crystal	space group	case	method	result
Mo2ReTe8V	Imm2	-2% (010) biaxial strain	r2SCAN+rVV10	longest center-to-vertex distance in the Re coordination polyhedron 2.680 angstrom; strain perpendicular to the (010) plane 1.080 %
ReS4Sn	C2/m	at 4 GPa	r2SCAN+rVV10	longest center-to-vertex distance in the Re coordination polyhedron 2.409 angstrom; relative change in volume ΔV/V0 -11.46 %